DFT results

## Al2Zr3 [P42/mnm], r2SCAN-relaxed structure
r2SCAN with spin–orbit coupling + Boltzmann transport with a constant mean free path results
remark: the same calculation in r2SCAN missed its lab check; so anisotropic that a polycrystal's value can lie far from the mean
295 K Hall concentration (unsigned, from the mean Hall coefficient): 2.80 ×10²² cm⁻³
Hall mobility μH at 295 K per nanometer of mean free path: 1.31 cm²/(V s)